{"compound": "SrZrRh2", "space_group": "P4/mmm", "method": "r2SCAN", "remark": "without LO-TO splitting", "highest-frequency Γ mode without LO–TO splitting [cm⁻¹]": 206}
{"compound": "Pb3SnO", "space_group": "Pm-3m, #221", "method": "r2SCAN", "N(E) within ~0.2 eV of EF [states/eV per atom]": 0.222}
{"compound": "HfZr3Ta2Nb2Ge4", "space_group": "C2, #5", "method": "SevenNet-l3i5 (machine-learned potential)", "polycrystalline shear modulus in the Voigt-Reuss-Hill approximation [GPa]": 51.33, "Hill Young's modulus EH [GPa]": 137.9, "maximum zone-centre phonon frequency ω_max of the modelled cell [cm⁻¹]": 241.4, "E_mix (ref. Zr2TaNbGe2 and Hf2TaNbGe2, both Immm) [meV/atom]": -5.053, "Poisson's ratio (Voigt–Reuss–Hill average)": 0.343, "longitudinal sound speed in the polycrystalline material [km s⁻¹]": 4.747}
{"compound": "Ti3AsN2", "space_group": "P63/mmc, #194", "method": "MACE-MPA-0 (machine-learned potential)", "remark": "without LO-TO splitting", "highest-frequency Γ mode without LO–TO splitting [cm⁻¹]": 533}
{"compound": "HgSb2F8", "space_group": "C2/m, #12", "method": "AK13", "remark": "doubtful", "harmonic average of the effective mass of holes over crystal directions [m₀]": 2.107}
{"compound": "HfTiTe6", "space_group": "Pm, #6", "method": "rev-vdW-DF2", "volume [Å3/atom]": 28.9}
{"compound": "ScAgCd2", "space_group": "Fm-3m, #225", "system": "+0.8% biaxial strain in the (111) plane", "method": "HSEsol", "computed band gap [eV]": 0.00}
{"compound": "Sn2PtS4Se2", "space_group": "C2/m, #12", "method": "rVV10", "remark": "without LO-TO splitting", "highest-frequency Γ mode without LO–TO splitting [cm⁻¹]": 297}